Calculated properties

Calculations on S on As's site next to a vacancy of Ga in zinc-blende GaAs (F-43m) (charge -1, spin 1/2, about Cs symmetry, nucleus: As with 4 Ga at 2.45 to 2.47 Å, 4.17 Å from the atom with the most spin, mean of 2 alike) with DFT-HSE06 (remark: the isotropic part lacks core polarization; in a test radical the isotropic part was over 25% off the all-electron value) yield an isotropic part of the ⁷⁵As hyperfine interaction of 6.25 MHz and a ⁷⁵As anisotropic hyperfine constant b (A∥ = a + 2b) of 8.72 MHz.